Computed values

NaCl-type lanthanum monoxide was studied in r2SCAN meta-GGA, where its D$_{calc}$ equals 7.54 g cm⁻³, its atomization energy per atom equals 6.44 eV/atom and its DOS at E$_F$ equals 0.52 per eV per atom.

Th$_2$CeP$_2$N$_2$ (R-3m, no. 166) was studied in r2SCAN meta-GGA, where its D$_{calc}$ equals 7.80 g cm⁻³, its E$_{hull}$ (compound itself excluded from the hull) equals -8 meV per atom and its atomization energy per atom equals 6.41 eV/atom.

Within optB86b-vdW, BiKS (R-3m, no. 166) is found to have a D$_{calc}$ of 4.29 g cm⁻³ and a DOS at E$_F$ of 0.004 per eV per atom.

Within r2SCAN meta-GGA, CaGa2Te4 (P-3m1) is found to have a D$_{calc}$ of 4.86 g cm⁻³, an atomization energy per atom of 3.16 eV/atom and a DOS at E$_F$ of 0.031 per eV per atom.